First-principles data

orthorhombic rhodium monosilicide (RhSi) in Pnma, one Ar atom captured by the Si monovacancy | PBEsol on rescaled r²SCAN geometries (remark: not checked against measurements; the small cell strains the interstitial, raising its energy) | log₁₀(N<sub>vac</sub>/N<sub>host</sub>) for a trapped Ar fraction of 0.5 at T = 100 °C -63.8 | log₁₀(N<sub>vac</sub>/N<sub>host</sub>) for a trapped Ar fraction of 0.5 at T = 400 °C -35.5 | log₁₀(N<sub>vac</sub>/N<sub>host</sub>) for a trapped Ar fraction of 0.5 at T = 800 °C -22.4
orthorhombic zirconium disilicide (ZrSi<sub>2</sub>) in Cmcm, one Ar atom captured by the Si monovacancy, most stable of the nonequivalent Si vacancy sites | RPBE on rescaled r²SCAN geometries (remark: not checked against measurements; includes the vacancy's move to another kind of site) | log₁₀(N<sub>vac</sub>/N<sub>host</sub>) for a trapped Ar fraction of 0.5 at T = 100 °C -49.0 | log₁₀(N<sub>vac</sub>/N<sub>host</sub>) for a trapped Ar fraction of 0.5 at T = 400 °C -27.3 | log₁₀(N<sub>vac</sub>/N<sub>host</sub>) for a trapped Ar fraction of 0.5 at T = 800 °C -17.3